DFT results

r²SCAN+U predicts that Sr₄Fe₂O₇ [C2/m] has an atomic volume of 14.3 A^3/atom.
DFT (PBE) gives rubidium iodate [R3m] a magnetization M of 0.00 μ_B/atom.
hybrid DFT (HSE06) gives LiAl(CO3)2 [P-31c] a calculated direct gap E_g^dir of 7.06 eV, a crystallographic density D_x of 2.85 g/cm^3 and an E_compound − E_competing phases of 14 meV per atom.
DFT (r2SCAN) predicts that Ta₃Ni₆C₂ [I4/mmm] has a crystallographic density D_x of 11.96 g/cm^3, an E_compound − E_competing phases of 126 meV per atom, a cohesive energy E_c of 6.36 eV per atom and a N(E_F) of 0.62 per eV per atom.